Simulation summary

the Cu2ZnGeS2Se2 (110) surface [Pmn21, orthorhombic] (slab thickness = 10.0 Å) was studied in WC, where its ionization potential equals 5.1 eV. the CdHgTe2 (110) surface [I-42d, tetragonal] (slab thickness = 13.8 Å) was studied in r²SCAN, where its ionization potential equals 5.3 eV. The (100) facet of germanium(II) telluride (GeTe) [P4/m, tetragonal] (slab thickness = 11.1 Å) was studied in HISS, where its ionization potential equals 4.9 eV. Within HSE06, the (001) facet of gallium(III) antimonide (GaSb) [P42/mnm, tetragonal] (slab thickness = 6.5 Å) is found to have an ionization potential of 5.0 eV. Experimentally, GaSb (F-43m) has an ionisation energy of 4.8 eV (photoemission threshold). Within HLE17, the LaCoC2 (010) surface [Cc, monoclinic] (slab thickness = 13.5 Å) is found to have an ionization potential of 3.4 eV. Within r²SCAN, the (110) surface of V2Cr2GaSe8 [Imm2] (10.1 Å film) is found to have an ionization potential of 5.4 eV. the AgIBr2 (100) surface [C2/m, monoclinic] (slab thickness = 11.0 Å) was studied in LDA, where its ionization potential equals 5.8 eV. Within r2SCAN+rVV10, the Cs2SnBr4I2 (101) surface [I4/mmm, tetragonal] (slab thickness = 12.8 Å) is found to have an ionization potential of 6.1 eV.